{"formula": "Cu2Ti3Ta2O13", "sg": "C2/c", "case": "(100) surface", "xc": "r2SCAN+U", "surface formation energy [J/m2]": 1.1}
{"formula": "cubic potassium lead oxide K2Pb2O3 (110)", "sg": "No. 199", "xc": "r²SCAN", "surface formation energy [J/m2]": 0.5}
{"formula": "triclinic Hg3Cd8MoAsTe8Se3 (-111)", "sg": "No. 1", "xc": "r2SCAN+rVV10", "surface formation energy [J/m2]": 0.3}
{"formula": "tetragonal niobium(II) sulfide (116)", "sg": "No. 109", "xc": "r2SCAN+rVV10", "surface formation energy [J/m2]": 1.5}
{"formula": "Pt3Sn", "sg": "P63/mmc", "case": "(20-21) surface", "xc": "r²SCAN", "surface formation energy [J/m2]": 1.4}
{"formula": "trigonal HfTa2Co2CuInSn2 (0001)", "sg": "No. 156", "case": "no spin", "xc": "r²SCAN", "remark": "may be polar", "surface formation energy [J/m2]": 2.0}
{"formula": "cubic tantalum tungsten nickel nitride Ta3WNi2N (331)", "sg": "No. 227", "case": "no spin", "xc": "GGA-PBEsol", "surface formation energy [J/m2]": 3.3}
{"formula": "tetragonal Be5Sb2Te4 (102)", "sg": "No. 141", "xc": "r2SCAN+rVV10", "remark": "may be polar", "surface formation energy [J/m2]": 0.7}
{"formula": "tetragonal Ba2InAs2F (101)", "sg": "No. 122", "xc": "r2SCAN+rVV10", "surface formation energy [J/m2]": 0.6}
{"formula": "tetragonal Ti-Ag-Au compound TiAg2Au (103)", "sg": "No. 129", "xc": "r²SCAN", "surface formation energy [J/m2]": 1.3}
{"formula": "tetragonal tantalum boride Ta3B2 (221)", "sg": "No. 127", "xc": "r²SCAN", "surface formation energy [J/m2]": 3.5}
{"formula": "CsHf2P3", "sg": "P-3m1", "case": "(0001) surface, another cut", "xc": "r2SCAN+rVV10", "surface formation energy [J/m2]": 1.1}
{"formula": "half-Heusler ZrNiGe (100)", "sg": "No. 216", "case": "no spin", "xc": "r2SCAN+rVV10", "surface formation energy [J/m2]": 2.4}
{"formula": "trigonal tantalum molybdenum oxide Ta2MoO6 (10-12)", "sg": "No. 162", "xc": "r2SCAN+U+rVV10", "surface formation energy [J/m2]": 1.1}
{"formula": "Os2Te3Se", "sg": "P21", "case": "(010) surface", "xc": "r²SCAN", "surface formation energy [J/m2]": 1.1}
{"formula": "monoclinic vanadium manganese silicide V3Mn5Si16 (010)", "sg": "No. 11", "xc": "r²SCAN", "surface formation energy [J/m2]": 2.1}
{"formula": "Wadsley–Roth Nb9VO25 (100)", "xc": "r²SCAN", "surface formation energy [J/m2]": 0.9}
{"formula": "tetragonal Ti-Ru-Be compound Ti2RuBe (101)", "sg": "No. 123", "xc": "r²SCAN", "surface formation energy [J/m2]": 2.7}
{"formula": "cubic scandium silicide Sc4Si3 (411)", "sg": "No. 220", "xc": "r²SCAN", "surface formation energy [J/m2]": 1.6}
{"formula": "triclinic Gd16Si8O39 (100)", "sg": "No. 1", "xc": "r²SCAN", "surface formation energy [J/m2]": 0.9}
{"formula": "In3P6N13", "sg": "R3m", "case": "(12-32) surface", "xc": "r²SCAN", "remark": "may be polar", "surface formation energy [J/m2]": 1.9}
{"formula": "Y3Ge8", "sg": "Immm", "case": "(112) surface", "xc": "r²SCAN", "surface formation energy [J/m2]": 0.8}
{"formula": "Cs2NaTlF6", "sg": "Fm-3m", "case": "(210) surface", "xc": "r2SCAN+rVV10", "surface formation energy [J/m2]": 0.6}
{"formula": "monoclinic manganese tin oxide MnSn3O8 (010)", "sg": "No. 14", "xc": "r2SCAN+rVV10", "surface formation energy [J/m2]": 1.6}